First-principles data

## Si(111) covered by 1 ML Cl (one per top Si atom), etch step Br2(g) → 2 Br (near the surface, with no covalent bond to it), with none of the surface's bonds parted (the first reaction of Br2 near the Si-Si back bond of (*Si)3SiCl), 1.15 nm² cell
HSE06-D3(BJ)//r2SCAN+rVV10 results
remark: not checked against measurements
reactant adsorption energy before reaction (negative means binding): -0.25 eV

## (101) face of α-cristobalite (SiO<sub>2</sub>) bearing 4.9 single silanols (≡Si–OH) per square nanometre, reaction B-O-H* + Ti(OMe)4 → B-O-Ti(OMe)3* + MeOH (next cycle's ligand exchange; following O-H* + BCl3 → O-BCl2* + HCl and then O-BCl2* + H2O → O-BCl(OH)* + HCl and then O-BCl(OH)* + H2O → O-B(OH)2* + HCl; the grafted B is bonded to one O of the surface), 1.63 nm² cell
HSE06-D3(BJ)//r2SCAN+rVV10 with a ωB97M-V cluster correction results
remark: not checked against measurements
E<sub>ads</sub> before reaction (negative = bound): -1.30 eV
final-state energy with the by-product desorbed, referenced to the isolated reactants: -0.54 eV
reaction energy ΔE<sub>r</sub> before product desorption, referenced to the separated reactants: -1.21 eV
gaseous product desorption energy: 0.68 eV